Simulation summary

1. SiH2F adsorbed on silicon-terminated ZrSi2(021) (lattice axes c < a < b): rev-vdW-DF2 (remark: this method missed its lab check) formation energy (gas-phase references: HF, SiH4, H2) -2.18 eV
2. Ti diffusion along the Σ9 (221)[1-10] symmetric tilt grain boundary in fcc Ir: r²SCAN (remark: this method missed its lab check) ΔE_seg (reference: most stable solute site in bulk Ir, negative = segregation favored) -0.23 eV
3. amorphous In-Ga-Zn oxide (In:Ga:Zn = 1:4:1), Ga atom (with a share of the trapped electrons; neighbours O at 1.90, 1.91 and 1.97 Å; nearest metal In at 2.93 Å; 3.04 Å from the defect) at interstitial H (charge -1; as a hydroxyl; nearest metals Ga at 2.4 Å, In at 2.7 Å, Ga at 3.0 Å, Ga at 3.3 Å and Ga at 3.4 Å): HSE06 ΔSCF on r2SCAN geometries (remark: not checked against measurements; a learned potential made the glass; metals trap two of the electrons, and in HSE06 such forms are almost never as stable as charge +1; includes a lasting rearrangement of the glass; without the cell's charged background, about 0.2 eV higher per unit of positive charge) Ga 2p chemical shift in binding energy, referenced to the average of all Ga sites in the defect-free film -0.30 eV
4. TS3 structure on the aqueous-phase pathway for Si–O scission of Si(OH)F2-OSi(OH)3 (a molecular model of SiO2) by the H2F3⁻ anion, 3 further explicit waters, etchant at 1 mol/L, associative path; at this point: Si-F forms and H transfer: B3LYP-D4/C-PCM d(Si–O) for the bond to the leaving group 1.658 Å, abs(ν_imag) 81 cm⁻¹, forming Si–F bond distance 2.753 Å, angle between the forming bond and the leaving-group bond 78 degrees
5. NiF2(110) surface, reaction Ni(C2H5)* + F* → Ni vacancy + NiF(C2H5)(g) at a top Ni atom (originally bonded to 5 F), 1.20 nm² cell: HSE06-D3(BJ)//r2SCAN+rVV10 (remark: not checked against measurements; another spin state is close in energy) energy cost of releasing the etch product from the surface into the gas phase 4.13 eV
6. Al0.75Sc0.25N in the layered hexagonal phase constrained to stay flat, with As replacing 4.17% of the anions, stress-free, one quasi-random Al36Sc12N46As2 cell: HSE06 on r2SCAN+rVV10 geometries (remark: this method missed its lab check) calculated VBM–CBM gap (counting any defect levels) 2.45 eV
7. indium gallium oxide (amorphous, 1 In per 5 Ga), O atom (bonded to 3 Ga; 3.78 Å from the defect) at an O vacancy (charge +2; the missing O was bonded to 3 Ga; nearest metals Ga at 1.4 Å, Ga at 2.2 Å, Ga at 2.4 Å, Ga at 3.4 Å and Ga at 3.5 Å): HSE06 on r2SCAN geometries (remark: such values missed their lab check; a learned potential made the glass; the structure isn't a minimum in HSE06; includes a lasting rearrangement of the glass) nuclear quadrupole coupling constant C_Q of ¹⁷O 5.43 MHz
8. the reaction Al(CH3)3* → Al(CH3)2* + CH3* on Al-terminated Al3Ta(110) precovered with 7.2 Br per nm², 1.4 nm² cell: optB88-vdW//rev-vdW-DF2 (remark: the same calculation in rev-vdW-DF2 missed its lab check on clean surfaces' barriers; the surface itself rearranges; the layer rearranges into a lower form than its reference; the layer has a lower arrangement that the search missed; counts from the reactant's rearranged layer; may include a further rebuilding of the surface) E_TS − E_IS, with the adsorbed reactant as initial state 0.48 eV
9. fourth transition state in the aqueous cleavage of the Si-N bond of Si(NH2)2(OH)-NHSiH3 (a cluster model of silicon nitride) by water, 2 further explicit waters, in pure water, associative path; at this point: Si-N breaks: ωB97M-V/SMD//B3LYP-D4 Wiberg bond order (WBO) of the silicon–nitrogen bond to the leaving group 0.20, IAO-derived charge of the silicon center 1.78 e, IAO atomic charge on the departing N atom -0.97 e
10. zinc oxide, (Al_Zn–V_Zn) defect complex, charge -1, C1 symmetry, local vibrational mode: the 3rd highest of 7 found about its light atoms: RPBE at r2SCAN's lattice (remark: its lab check passed, but had no case like this; the defect has a further local mode, which wasn't calculated) harm. freq. 668 cm⁻¹
11. N dangling bond plus added H (two Si back-bonds) near the Si3N4/GaN polar-face interfaces, 5.3 Å into the amorphous Si3N4 from interface 1, the Ga face, (0001), of GaN against Si3N4: r²SCAN (remark: one site in one model; a lower structure may be missing; not checked against measurements) binding energy of H referenced to interstitial H (1.8 Å into the amorphous Si3N4), Fermi energy at mid-gap of GaN, positive = bound 0.38 eV, E_B for H relative to H_i 1.8 Å into a-Si3N4 (E_F at GaN CBM, E_B > 0 bound) 0.65 eV
12. reaction ReCl5(g) + Si2H6(g) → Re(SiH3)Cl4(g) + SiH3Cl(g): r2SCAN-D4//ωB97X-D3(BJ) (remark: not checked against measurements; strong spin-orbit coupling is left out) 298 K reaction enthalpy -48.3 kJ mol⁻¹
13. gaseous ZrOF2, name: difluorooxozirconium: binary-encounter-Bethe (BEB) theory on G0W0 levels//ωB97X-D3(BJ) (remark: not checked against measurements) peak electron-impact TICS 8.35 Å², electron energy at the ionization cross section maximum 100 eV
14. gallium zinc oxide (amorphous, 1 Ga per 2 Zn), O atom (neighbours Ga at 1.83 Å (which has 4 O), Zn at 1.92 Å (3 O), Zn at 2.03 Å (4 O); 2.67 Å from the defect) at an O vacancy holding one H (charge -1; as H on metal; the missing O was bonded to 1 Ga and 3 Zn; nearest metals Zn at 1.3 Å, Ga at 1.7 Å, Zn at 2.0 Å, Zn at 2.1 Å and Zn at 3.2 Å): LAK ΔSCF on r2SCAN geometries (remark: not checked against measurements; a learned potential made the glass; it may ionize in a larger cell; metals trap two of the electrons, and in HSE06 such forms are almost never as stable as charge +1; without the cell's charged background, about 0.2 eV higher per unit of positive charge) O 1s chemical shift in binding energy, referenced to the average of all O sites in the defect-free film -0.94 eV
15. N on Si's site near the interface of pseudomorphic Si0.75Ge0.25 on Si(001), 7.9 Å into the Si0.75Ge0.25 from interface 1, at a site bonded to 1 Ge + 3 Si: r²SCAN (remark: one site in one model; one charge is only metastable; the same calculation in HSE06 missed its lab check) E_t − E_v (+1/0), Si0.75Ge0.25 -0.11 eV
16. Ge- and Sn-codoped o-ZrO2 (Pca2₁), Ge at 6.25% and Sn at 6.25% of the cation sublattice, stress-free, one quasi-random Zr28Ge2Sn2O64 cell: HSE06 (remark: not checked against measurements; the polar phase is strongly distorted) mean optical dielectric constant 4.56